PBEsol predicts that Mg2LaSbO6 (#148) has a volume of 12.9 Å³ per atom.
LDA predicts that HfO2 (hafnium(IV) oxide) (#152) has a density of 4.894 g/cm³, a mean distance to the nearest neighbour of 1.924 Å, a lattice constant a of 6.084 Å, a lattice constant c of 6.683 Å and a mean distance from the Hf site to its 4 nearest neighbours of 1.925 Å. In experiments on HfO2 (phase not stated), the density is 10.108 g/cm³ (X-ray diffraction).
LDA (VWN) gives LuS2 (#129) a density of states within about 0.2 eV of the Fermi level of 0.142 states/eV per atom.
SevenNet-0 (machine-learned potential) gives Sc2AgGeN4 (P-6m2) a lowest optical phonon at the zone centre (negative if imaginary) of 79.58 cm⁻¹.